DFT results

gaseous Ru(allyl)Cl(CO)2⁺, doublet, cation of: (allyl)dicarbonylchlororuthenium by ωB97X-D3(BJ) → Hirshfeld spin population on the allyl ligand 0.11, Hirshfeld spin population on the Cl atom 0.29, lowest Hirshfeld spin population on one carbonyl ligand -0.01, highest Hirshfeld spin population on one carbonyl ligand 0.06
gaseous Ru(allyl)I(CO)3⁺, doublet, cation of: (allyl)tricarbonyliodoruthenium by ωB97X-D3(BJ) → Hirshfeld spin population on the allyl ligand 0.08, Hirshfeld spin population on the I atom 0.59, lowest Hirshfeld spin population on one carbonyl ligand -0.01, highest Hirshfeld spin population on one carbonyl ligand 0.03
gaseous Ru(allyl)Br(CO)2⁺, doublet, cation of: (allyl)bromodicarbonylruthenium by ωB97X-D3(BJ) → Hirshfeld spin population on the allyl ligand 0.10, Hirshfeld spin population on the Br atom 0.38, lowest Hirshfeld spin population on one carbonyl ligand -0.01, highest Hirshfeld spin population on one carbonyl ligand 0.05
gaseous Ru(allyl)Cl(CO)3⁺, doublet, cation of: (allyl)tricarbonylchlororuthenium by ωB97X-D3(BJ) → Hirshfeld spin population on the allyl ligand 0.12, Hirshfeld spin population on the Cl atom 0.27, lowest Hirshfeld spin population on one carbonyl ligand 0.00, highest Hirshfeld spin population on one carbonyl ligand 0.06